Calculated properties

When AlGa2InO6 (Pmma) is calculated with r2SCAN, the enthalpy of formation is -2.3 eV/atom.

We ran r2SCAN on PdAg3YO4 (P-1) and found that its crystal density is 7.23 g/cc, its formation energy with respect to competing phases is 140 meV/atom and its cohesive energy per atom is 4.33 eV/atom.

When InCd5Sb2As3 (Cc) is calculated with HSE06+D3, the enthalpy of formation is -0.1 eV/atom.

When CuCa3O4 (Pmmm) is calculated with r2SCAN, the enthalpy of formation is -2.6 eV/atom.